First-principles data

MGGAC predicts that ordered In0.25Ga0.5Al0.25P (P3m1, trigonal) (on the lattice of InGa2AlAs4) has a calculated smallest direct gap of 1.843 eV. rVV10 predicts that LaHAt2 (P63/mmc) has a lowest q = 0 optical phonon frequency ν_opt (minus sign if imaginary) of 14.90 cm-1.